YAgSn in P63mc, r2SCAN structure
functional: HSE06 + Boltzmann transport with a constant mean free path
remark: the same calculation in r2SCAN missed its lab check; the mean Hall coefficient's sign depends on the scattering that is assumed; so anisotropic that a polycrystal's value can lie far from the mean
ordinary weak-field Hall coefficient at 295 K (negative if electron-like) (field along a): -36.5 ×10⁻¹⁰ m³/C
ordinary weak-field Hall coefficient at 295 K (negative if electron-like) (field along c): 6.11 ×10⁻¹⁰ m³/C
ordinary weak-field Hall coefficient at 295 K (negative if electron-like) (averaged over directions): -22.3 ×10⁻¹⁰ m³/C

ordered In0.125Al0.875N in Cm, No. 8, substitutional Fe on the In site, ordered structure, atoms exchanged with the bulk elements
functional: r²SCAN with HSE06 band edges
remark: not checked against measurements
formation energy with Fermi level in mid gap: -0.21 eV
most stable charge with Fermi level in mid gap: 0.00 e

Cu(111) (clean surface), reaction [C6H4N3]* + HfCp(NMe2)3 → NMe2* + [C6H4N3]Hf(C5H5)(NMe2)2* (HfCp(NMe2)3 = (cyclopentadienyl)tris(dimethylamido)hafnium) at a full inhibitor layer of benzotriazole (bound by benzotriazole → C6H4N3* + ½ H2; 4.7 per nm²), 1.48 nm² supercell
functional: r²SCAN+rVV10
remark: not checked against measurements; a structure isn't fully relaxed; a surface atom is drawn up, over an unknown barrier; from a constrained structure, not a true saddle
transition-state energy (relative to the separated reactants): 6.12 eV
activation barrier (from the adsorbed state): 6.77 eV

amorphous SiO2 with 4.1 OH per nm², pivalic acid adsorbed, 1.45 nm² cell
functional: r²SCAN+rVV10
remark: one patch of a glass that a learned potential made; the slab has a lower form
shortest distance from the molecule's O to the surface's H: 1.74 Å
shortest distance from the molecule's H to the surface's O: 1.83 Å
net Bader charge of the adsorbed molecule: 0.04 e

polar orthorhombic (Pca21) HfO2 with Ti on 6.25% of the cation sites, in-plane lattice fixed to the polar phase's (001) plane at -1% biaxial strain, most stable orientation of this phase, one Hf30Ti2O64 special quasirandom structure
functional: DFT (PBEsol)
remark: not checked against measurements
theoretical band gap (counting any defect levels): 3.02 eV

monoclinic ZrO2 in P2_1/c, No. 14, substitutional Ti on the Zr site, global-minimum configuration found for each charge state
functional: HSE06 hybrid DFT
remark: the supercell may bias an open shell's anisotropy; not checked against measurements
transition level above the valence band top at a hydrostatic volume change of -1.5% (0/-1): 3.821 eV
transition level above the valence band top at a hydrostatic volume change of +1.5% (0/-1): 3.708 eV
transition level above the valence band top at -2% biaxial strain in the (001) plane (0/-1): 4.006 eV
transition level above the valence band top at +2% biaxial strain in the (001) plane (0/-1): 3.584 eV
transition level above the valence band top at -1% strain under uniaxial stress along [100] (0/-1): 3.804 eV
transition level above the valence band top at +1% strain under uniaxial stress along [100] (0/-1): 3.695 eV

a-In2O3, O atom (neighbours In at 2.05 Å (which has 5 O), In at 2.09 Å (5 O), In at 2.17 Å (5 O); 2.78 Å from the defect) at an O vacancy (charge +2; the missing O was bonded to 4 In; nearest metals In at 2.1 Å, In at 2.2 Å, In at 2.9 Å, In at 3.0 Å and In at 3.9 Å)
functional: LAK on r²SCAN geometries
remark: such values missed their lab check; a learned potential made the glass
quadrupole coupling C_Q of ¹⁷O: 3.09 MHz
field-gradient asymmetry η: 0.09

Sc-substituted m-phase ZrO2 (P21/c) with a Sc cation fraction of 6.25% and a compensating O-vacancy fraction of 1.56%, in-plane lattice fixed to the polar phase's (001) plane at -3% biaxial strain, most stable orientation of this phase, one Zr30Sc2O63 special quasirandom structure
functional: DFT (PBEsol)
remark: not checked against measurements
shortest edge of the pseudocubic cell: 4.898 Å
middle edge of the pseudocubic cell: 5.089 Å
longest edge of the pseudocubic cell: 5.418 Å